DFT results

Compound  Space group  System  Theory  Remark  Result
TaPt3S4Se4  P3m1  neutral Se vacancy (site 4 of 4), 36-atom cell  TM  -  density of states within about 0.4 eV of the Fermi energy 0.313 states/eV per atom
MgCdSSe  P4/mmm  Ga substituting for Mg, 1 in 8  DFT (PBEsol)  -  density of states within about 0.4 eV of the Fermi energy 0.092 states/eV per atom
half-Heusler MnRhSb  -  Si_Sb center, 1 in 8  DFT (PBEsol)  -  ΔE_sub 0.15 eV
Pt7Ag6  #166  (10-11) surface plane, 4.5 Å film  DFT (LDA)  -  E_vac − E_F 5.04 eV
Y5PdCu4  #123  -  PET-OMAD-S (machine-learned potential)  -  arithmetic mean of the Voigt and Reuss shear moduli 33.29 GPa; isotropic Young's modulus in the Voigt–Reuss–Hill (VRH) scheme 87.09 GPa; stiffness matrix element C11 115.6 GPa; stiffness matrix element C12 55.98 GPa; stiffness matrix element C13 55.59 GPa; stiffness matrix element C33 115.1 GPa
MoPt2Si3  #26  Ir_Pt center (10-fold site), 1 in 8  optB88-vdW  -  density of states within about 0.4 eV of the Fermi energy 0.203 states/eV per atom
MgZnTe2  #33  (010) surface plane, 4.4 Å film  DFT (r2SCAN)  -  surface energy γ 0.27 J m⁻²
BaPtAuBi2  #11  -  DFT (LDA)  -  density of states within about 0.2 eV of the Fermi energy 0.380 states/eV per atom
HfSiC2  #26  neutral Si_Hf center, 32-atom cell, from the pure elements  AM05  doubtful: it includes the strain energy of another functional's geometry  energy of formation 1.03 eV
Ag2CuIn4  #12  -  DFT (PBEsol)  -  density of states within about 0.2 eV of the Fermi energy 0.370 states/eV per atom
Ag5Se2S  #44  (100) surface plane, 8.8 Å film  hybrid DFT (HSE06)  -  density of states within about 0.2 eV of the Fermi energy 0.291 states/eV per atom
Pb4S2SeTe  C2  -  DFT (r2SCAN)  -  a-axis lattice constant 8.762 Å; b lattice parameter 8.977 Å; cell length c 7.530 Å
Ca3W2N6  #139  -  MACE-MPA-0 (machine-learned potential)  without LO-TO splitting  top zone-centre optical mode 902 cm^-1
Ti4Mo3  C2/m  -  EAM (force field)  without LO-TO splitting  top zone-centre optical mode 311 cm^-1
In3GaAl3As7  Imm2  neutral Al vacancy (site 2 of 3), 28-atom cell, from the pure elements  DFT (PBEsol)  -  energy of formation 3.69 eV
Pt5GeP  #123  -  hybrid DFT (HSE06)  -  density of states within about 0.4 eV of the Fermi energy 0.315 states/eV per atom